Calculated properties

At the r²SCAN+rVV10 level, tetragonal yttrium disilicide (001) on cubic niobium nitride (100) shows a W_sep of 1.50 J/m2, a shortest interatomic distance across the interface of 1.89 Å and a work function difference (film minus the substrate) of 1.36 eV.
According to r²SCAN+rVV10, Sr2ZnN2(001) on Sr3BiN(100) has a W_sep of 0.82 J/m2, a shortest interatomic distance across the interface of 2.48 Å and a potential step due to the interface dipole of -0.60 eV.